First-principles data

bare (100) face of TiN, reaction C6H9* + H2 → BuCCH + H* at a full inhibitor layer of 1-hexyne (bound by BuCCH → C6H9* + ½ H2; 5.6 per nm²), in-plane cell area 1.78 nm², pressure of the gas 10 Pa
functional: transition-state theory on r²SCAN+rVV10
remark: this method missed its lab check on layers' densities and losses; may be too slow, as its settled product isn't used
log10 of the net turnover frequency in s⁻¹ at 150 °C, neglecting competing reactions: -10.5
log10 of the net turnover frequency in s⁻¹ at 250 °C, neglecting competing reactions: -6.9
log10 of the net turnover frequency in s⁻¹ at 350 °C, neglecting competing reactions: -4.5
log10 of the net turnover frequency in s⁻¹ at 450 °C, neglecting competing reactions: -2.8

W (110), bare, tetrakis(dimethylamido)hafnium adsorbed on a full inhibitor layer of (3-aminopropyl)triethoxysilane (bound by APTES → SiC7H18NO2* + C2H5O*; 1.3 per nm²), less one molecule per cell,, in-plane cell area 1.48 nm², pressure of the gas 10 Pa
functional: transition-state theory on optB88-vdW//r²SCAN+rVV10
remark: not checked against measurements; the inhibitors move aside, over an unknown barrier; with estimated vibrations
log10 θ_mol,eq (fractional, non-reactive) at 250 °C: 0.0